Computed values

According to rev-vdW-DF2, the bond scission CH₃OH(a) → CH₃O(a) + H(a) on Ru(0001) with an ethylbenzene adlayer of 1.3 molecules/nm² (1.59 nm² cell, PhEt: ethylbenzene) (remark: not checked against measurements) has a reaction energy (each species adsorbed separately) of -0.65 eV.

At the RPBE//rev-vdW-DF2 level, Ir–ring bond cleavage in adsorbed Ir(cyclo[C(CH₂)CHCHCHCH]) on Ir(211), giving Ir* and cyclo[C(CH₂)CHCHCHCH]* (remark: this method puts whole depositions too far uphill) shows a reaction energy (each species adsorbed separately) of 0.45 eV.

At the rev-vdW-DF2//r2SCAN+rVV10 level, the reaction AsH3 → AsH2* + H* (with the H going to the surface's O) on amorphous HfO₂ surface with an OH density of 6.7 nm⁻² (1.19 nm² supercell) (remark: not checked against measurements; one patch of a glass that a learned potential made; other bonds change too) shows a reaction energy (from the separated reactants to the adsorbed products) of 0.25 eV.

At the optB88-vdW//rev-vdW-DF2 level, decomposition of adsorbed CHCCC to adsorbed CHC and adsorbed C2 on the Mo(110) surface (remark: not checked against measurements) shows a reaction energy (each species adsorbed separately) of -0.99 eV.

At the optB88-vdW//rev-vdW-DF2 level, CH₂C(O)CHO* + O* → CH₂C(O)CO* + OH* on Cu(111) (remark: not checked against measurements) shows a reaction energy (each species adsorbed separately) of 0.04 eV.

According to r2SCAN+rVV10, the reaction [C2H5O]* + MoOCl4 → Cl* + [C2H5O]MoOCl3 at a full inhibitor layer of ethanol (bound by EtOH + OH* → C2H5O* + H2O; 5.4 per nm²) on amorphous Al₂O₃ surface with an OH density of 7.2 nm⁻² (1.11 nm² supercell) (remark: not checked against measurements; one patch of a glass that a learned potential made; the slab has a lower form) has a reaction energy (from the separated reactants to the adsorbed products) of -0.69 eV and a reaction energy (from the separated reactants to the separated products) of -0.56 eV.

According to r2SCAN+rVV10, the reaction CH3O3S* + H* → MeSO3H at a full inhibitor layer of methanesulfonic acid (bound by MeSO3H + OH* → CH3SO3* + H2O; 3.4 per nm²) on amorphous SiO₂ surface with an OH density of 4.1 nm⁻² (1.45 nm² supercell) (remark: this method missed its lab check on layers' densities and losses; one patch of a glass that a learned potential made; the slab has a lower form) has a reaction energy (to the separated products) of 2.17 eV.

At the r2SCAN+rVV10//rev-vdW-DF2 level, *O₃ → *O₂ + *O on Rh(111) predosed with oxygen to 6.0 atoms nm⁻² (surface cell area 1.01 nm²) (remark: not checked against measurements; an adsorbed state may be short-lived; it may split as it lands; the slab's lower magnetic state isn't used) shows a reaction energy (each species adsorbed separately) of -2.33 eV.

According to r2SCAN+rVV10//rev-vdW-DF2, the reaction Ti(N(CH3)2)2(NH3)Cl* → Ti(N(CH3)2)2(NH2)Cl* + H* on N/Ti-terminated TiN(100) (remark: this method puts whole depositions too far uphill) has a reaction energy (each species adsorbed separately) of -0.77 eV.

At the rev-vdW-DF2//r2SCAN+rVV10 level, the reaction O-H* + MoO2Cl2 → O-MoO2Cl* + HCl at a full inhibitor layer of ethanol (bound by EtOH + OH* → C2H5O* + H2O; 4.1 per nm²), less one molecule per cell, on amorphous TiO₂ surface with an OH density of 4.1 nm⁻² (1.46 nm² supercell) (remark: not checked against measurements; one patch of a glass that a learned potential made) shows a reaction energy (from the separated reactants to the separated products) of 0.36 eV.

According to ωB97M-V//r2SCAN+rVV10, the reaction N-H* + Ru(C6H6)(chd) → N-Ru(chd)(C6H6·H)* (Ru(C6H6)(chd) = (benzene)(1,3-cyclohexadiene)ruthenium) on non-crystalline Si₃N₄ with 4.3 surface NH₂ and 4.3 surface NH per square nanometer (1.16 nm² supercell) (remark: not checked against measurements; its edge-sharing tetrahedra may be unusually reactive; one patch of a glass that a learned potential made; the slab has a lower form) has a reaction energy (from the separated reactants to the adsorbed products, with the surface annealed) of 0.85 eV.

At the optB88-vdW//rev-vdW-DF2 level, the reaction TiI4* + SiCl3* → TiI3* + SiCl3I* on Si-terminated C54-TiSi2(111) (remark: this method puts whole depositions too far uphill) shows a reaction energy (each species adsorbed separately) of 0.46 eV.

At the optB88-vdW//r2SCAN+rVV10 level, the reaction [C4H7O]* + Mo(NtBu)2(NMe2)2 → NMe2* + [C4H7O]Mo(NtBu)2(NMe2)* (Mo(NtBu)2(NMe2)2 = bis(tert-butylimido)bis(dimethylamido)molybdenum) at a full inhibitor layer of butanal (bound by butanal → C4H7O* + ½ H2; 4.0 per nm²) on bare W(110) surface (1.48 nm² supercell) (remark: not checked against measurements) shows a reaction energy (from the separated reactants to the adsorbed products) of 1.50 eV.

At the r2SCAN+rVV10//rev-vdW-DF2 level, the elementary step NH* + O* → OH* + N* on Al₃Ta(110) with Al termination (remark: not checked against measurements) shows a reaction energy (each species adsorbed separately) of 1.10 eV.

According to RPBE//rev-vdW-DF2, the reaction CO* → C* + O* on Si-terminated NiSi₂(111) (remark: not checked against measurements) has a reaction energy (each species adsorbed separately) of 0.69 eV.

According to r2SCAN+rVV10//rev-vdW-DF2, the reaction H2* + Cl* → HCl* + H* on Si-terminated hexagonal MoSi2(10-11) (remark: not checked against measurements) has a reaction energy (each species adsorbed separately) of 0.69 eV.